Simulation summary

At the DFT (LDA) level, a neutral vacant S site (site 1 of 5) in ordered HfS1.25Te0.75 [Pm] (24-atom supercell) shows a calculated gap between the highest occupied and lowest unoccupied levels of 0.000 eV.
According to rVV10, CoC4N2H8O4 [C2/m] has a calculated gap between the highest occupied and lowest unoccupied levels of 0.406 eV.
At the MS-PBEl level, Sc on the Cr site in C40 CrSi2 [P6_222] (1/9 substitution) shows a calculated gap between the highest occupied and lowest unoccupied levels of 0.000 eV.
At the HSE06+D3(BJ) level, P on the Te site in InGaSTe [P-6m2] (1/8 substitution) shows a calculated gap between the highest occupied and lowest unoccupied levels of 0.000 eV.
According to rVV10, a neutral Sb vacancy (site 2 of 2) in In7P2As2Sb3 [I-4m2] (28-atom cell) has a calculated gap between the highest occupied and lowest unoccupied levels of 0.000 eV.
At the r2SCAN+rVV10 level, Ru on the Ge site in chalcopyrite CdGeAs2 (25% Ru doping) shows a calculated gap between the highest occupied and lowest unoccupied levels of 0.113 eV.
According to HISS, a neutral P-on-N antisite (site 2 of 2) in In6N2PAs3 [P1] (24-atom cell) has a calculated gap between the highest occupied and lowest unoccupied levels of 0.117 eV.
At the DFT (LDA) level, Bi on the Cu site in a sheet of Cu2CrSe4 (1/8 substitution) shows a calculated gap between the highest occupied and lowest unoccupied levels of 0.000 eV.
According to MS-B86bl, GaAlNP [Pmn2_1] has a calculated gap between the highest occupied and lowest unoccupied levels of 0.000 eV.
At the HISS level, a neutral vacant In site (site 4 of 5) in In5AlN5As [P3m1] (36-atom supercell) shows a calculated gap between the highest occupied and lowest unoccupied levels of 0.000 eV.
According to DFT-PBEsol, a neutral vacant B site (site 1 of 2) in Ga2BP3 [P3m1] (48-atom supercell) (remark: doubtful: the moment doesn't fit the electron count, so bands are partly filled on this k-mesh) has a calculated gap between the highest occupied and lowest unoccupied levels of 0.000 eV.
At the HLE16 level, a neutral Ga-on-As antisite in In3GaP3As [Amm2] (32-atom cell) shows a calculated gap between the highest occupied and lowest unoccupied levels of 0.000 eV.
At the DFT-PBEsol level, naquite (FeSi) shows a calculated gap between the highest occupied and lowest unoccupied levels of 0.136 eV.
According to DFT-PBEsol, S on the P site (site 2 of 5) in In6AlP5Sb2 [R3m] (20% S doping) has a calculated gap between the highest occupied and lowest unoccupied levels of 0.000 eV.
At the DD-r2SCANH level, Cu substituting for Ga in hexagonal YGaO3 [P63cm] (1 in 6) shows a calculated gap between the highest occupied and lowest unoccupied levels of 3.232 eV.
At the LDA (VWN) level, Mo on the Ti site in alpha2-Ti3Al (1/18 substitution) shows a calculated gap between the highest occupied and lowest unoccupied levels of 0.000 eV.
At the hybrid DFT (HSE06) level, a neutral As-on-Sn antisite in K2PbSnAs2 [P3m1] (24-atom cell) shows a calculated gap between the highest occupied and lowest unoccupied levels of 0.000 eV.
At the HSE06+D3(BJ) level, Pb on the Sb site (site 3 of 4) in Bi2Sb4Se4Te5 [P1] (1/8 substitution) shows a calculated gap between the highest occupied and lowest unoccupied levels of 0.000 eV and a calculated largest gap near E_F of 0.268 eV.
According to r2SCAN+D4, Sb on the Se site in RbLiZnSe2 [I-4m2] (1/18 substitution) has a calculated gap between the highest occupied and lowest unoccupied levels of 0.843 eV.
At the B3PW91 level, a neutral O interstitial in CdRhF6 [R-3] (32-atom cell) shows a calculated gap between the highest occupied and lowest unoccupied levels of 2.301 eV, a net magnetic moment of the simulation cell (spin only) of 4 Bohr magnetons and a highest spin magnetic moment among all atomic sites of 0.774 Bohr magnetons.
According to DFT (r2SCAN), Mo on the Sn site in L12 Pd3Sn [Pm-3m] (1/8 substitution) (remark: doubtful: the moment doesn't fit the electron count, so bands are partly filled on this k-mesh) has a calculated gap between the highest occupied and lowest unoccupied levels of 0.000 eV.
According to BEEF-vdW, Ru on the In site in delafossite CuInO2 [R-3m] (1/7 substitution) has a calculated gap between the highest occupied and lowest unoccupied levels of 0.058 eV.
According to rVV10, Pb on the Sb site (site 1 of 2) in SnSb4Te7 [P-3m1] (1/12 substitution) has a calculated gap between the highest occupied and lowest unoccupied levels of 0.000 eV.
At the rMS-RPBEl level, InAl5As3Sb3 [P3m1] shows a calculated gap between the highest occupied and lowest unoccupied levels of 0.100 eV.